Simulation summary

Q: What does the mean of r²SCAN and BEEF-vdW give for oxygen chemisorbed on a one-atom-thick palladium overlayer on the (0001) face of technetium?
A: The E$_{ad}$ of O at 1/4 ML coverage is -0.84 eV, the adsorption energy of oxygen on increasing the coverage from 1/4 to 1/2 ML is 0.1 eV, the E$_{ads}$(O) from 1/2 to 1 ML is 1.26 eV and the energy to exchange the top two layers with adsorbed oxygen is -0.62 eV/atom.

Q: What does HSE06 (our DFT code) give for O$_{2}$ on a Mo monolayer on W(110) with 3/8 ML of preadsorbed O next to the pair?
A: The dissociation barrier of O$_{2}$ is 0.10 eV, the dissociative adsorption energy of O$_{2}$ is -7.30 eV and the surface work function (WF) before interaction with the incident O$_{2}$ is 5.05 eV.

Q: What does CCSD(T) at the basis limit give for the insertion of BCl into H3Si-SiH2CH3?
A: The insertion barrier relative to separated reactants is 55.26 kJ mol⁻¹ and the product energy relative to separated reactants is -214.35 kJ mol⁻¹.

Q: What does a tunnelling model on HSE06 + spin-orbit coupling give for a-Ti$_{0.50}$Si$_{0.50}$/Si (contact sample 1, dopant: B_Si, plane 4, site 1, NN: 4 Si)?
A: The decimal logarithm of the specific contact resistivity in ohm cm² is -9.03.

Q: What does r²SCAN (our DFT code, on a learned potential's structure, mesh ang: 32) give for a Σ7(123) GB in Mo?
A: The grain boundary energy is 2.11 J/m^2.

Q: What does the mean of r²SCAN and BEEF-vdW give for the oxygen left on a one-atom-thick rhodium overlayer on the (111) face of platinum by an exposure of 30 L to O$_{2}$ at 400 K?
A: The adsorption energy of the last O atoms added is -1.99 eV and the average E$_{ads}$ of O is -2.23 eV.

Task: estimate the r²SCAN (our DFT code, on VASP's structure, cells: 2) result for a-Ti$_{0.50}$Si$_{0.50}$/Si (contact sample 14, dopant: As_Si, plane 5, site 4, NN: 4 Si).
Answer: energy of segregation from the bulk -0.36 eV and Φ$_{Bn}$ shift -0.774 eV

Task: estimate the r²SCAN (VASP, free layers: 2, k points: 12, layers: 4) result for chemisorbed O on 1 ML of Tc on Rh-covered Re(0001).
Answer: E$_{ad}$ of O at 1/4 ML coverage -4.10 eV and adsorption-induced work-function shift ΔΦ at θ = 1/4 ML -0.06 eV

Q: What does r²SCAN (our DFT code, on VASP's structure, k points: 4) give for the a-Ti$_{0.50}$(Si,Ge)0.50/Si$_{0.5}$Ge$_{0.5}$ junction (sample 10) with one Ge atom of the amorphous film (site 11, next to 6 Ti and 2 Si) replaced by P?
A: The energy of segregation from the bulk is -1.39 eV and the Φ$_{Bn}$ shift is -0.026 eV.

Task: estimate the LDA (CP2K, on a learned potential's structure) result for a (21-30) grain boundary in Ru with C in hole 2.
Answer: specific grain boundary resistance 0.702 fΩ m²

Task: estimate the DFT (r2SCAN) result for Ga for Ge in plane 5 (site 3, with 1 Ge and 3 Si as neighbours) at a contact of amorphous Ti0.50(Si,Ge)0.50 on Si0.5Ge0.5, sample 13.
Answer: V$_{doped}$ − V$_{undoped}$ -3.49 Å^3, energy remaining after the dopant is removed 4e-05 eV and size of the volume change retained after the dopant is taken out 0.17 Å^3

Task: estimate the DFT (r2SCAN) result for P for Si in plane 2 (site 4, with 1 Ti and 4 Si as neighbours) at a contact of amorphous Ti0.33Si0.67 on Si, sample 2.
Answer: V$_{doped}$ − V$_{undoped}$ -5.66 Å^3, energy remaining after the dopant is removed 0.0013 eV and size of the volume change retained after the dopant is taken out 0.48 Å^3

Q: What does DFT (r2SCAN) give for a Σ11(113) grain boundary in Cu with O for its roomy atom, in a 4-fold cell?
A: The segregation energy normalized by the number of defects is -0.0300 eV and the volume expansion per unit boundary area is 0.417 angstrom.

Task: estimate the r²SCAN (VASP, relaxed, k points: 4) result for As for Ge in the film (site 5, with 3 Ti, 2 Ge and 1 Si as neighbours) at a contact of amorphous Ti0.33(Si,Ge)0.67 on Si0.5Ge0.5, sample 4.
Answer: energy of segregation from the bulk -1.17 eV, Φ$_{Bn}$ shift -0.059 eV and V$_{doped}$ − V$_{undoped}$ -0.366 Å^3

Q: What does BEEF-vdW (Quantum ESPRESSO) give for O$_{2}$ on V(110) at zero precoverage?
A: The dissociation barrier of O$_{2}$ is 0.00 eV, the dissociative adsorption energy of O$_{2}$ is -10.11 eV and the surface work function (WF) before interaction with the incident O$_{2}$ is 4.91 eV.

Task: estimate the r²SCAN (VASP, on a learned potential's structure, cutoff ev: 450, mesh ang: 32, semicore: True) result for a Σ13(134) boundary in molybdenum with oxygen occupying interstice 3, the host atom at the loose site replaced by carbon and the one at the tight site removed.
Answer: segregation energy normalized by the number of defects -1.17 eV and grain boundary energy 1.70 J/m^2

Q: What does r²SCAN (VASP, on a learned potential's structure, cutoff ev: 450, mesh ang: 32, semicore: True) give for a Σ11(113) rhodium grain boundary containing an interstitial oxygen impurity at site 1?
A: The segregation energy normalized by the number of defects is -1.10 eV and the grain boundary energy is -0.99 J/m^2.

Task: estimate the BEEF-vdW (VASP, free layers: 4, k points: 12, layers: 7) result for oxygen on a monolayer of Hf on Nb on Hf(0001) (remark: may be unconverged).
Answer: adsorption-induced work-function shift ΔΦ at θ = 1/4 ML -0.09 eV

Task: estimate the PET-MAD (a learned potential) result for the Ge diffusion step along Si(0)–Ge–CH$_{2}$ (Ge and CH$_{2}$ occupying the Si(+3) and O positions, respectively) at entry 7 (2.42 Å Si–Si bond, 128° Si–O–Si angle) of the +4.0%-strained model G Si(110)–SiO$_{2}$ boundary.
Answer: form. energy w.r.t. the atom in c-Si 1.86 eV and energy after the jump minus energy before 0.230 eV

Q: What does r²SCAN (VASP, on a learned potential's structure, cutoff ev: 450, mesh ang: 32) give for the S-decorated Σ3(112) GB in Cu (interstitial position 1)?
A: The segregation energy normalized by the number of defects is -0.3 eV.

Task: estimate the BEEF-vdW (VASP) result for the O/Pd(111) system after a total O$_{2}$ exposure of 3 L at T = 350 K.
Answer: adsorption energy of the last O atoms added -1.22 eV and average E$_{ads}$ of O -1.24 eV

Q: What does MP2 (Psi4) give for H$_{3}$Si–Cl bond insertion by BF?
A: The product energy relative to separated reactants is -186.46 kJ mol⁻¹.

Q: What does a tunnelling model on HSE06 + spin-orbit coupling give for B_Si at the a-Ti$_{0.62}$(Si,Ge)0.38/Si$_{0.5}$Ge$_{0.5}$ contact (sample 1, plane 3, site 2, neighbours: 2 Ge, 2 Si)?
A: The decimal logarithm of the specific contact resistivity in ohm cm² is -9.29.

Q: What does HSE06 (VASP) give for oxygen chemisorbed on a one-atom-thick tantalum overlayer on the (110) face of niobium?
A: The E$_{ads}$(O) from 1/2 to 1 ML is -3.92 eV.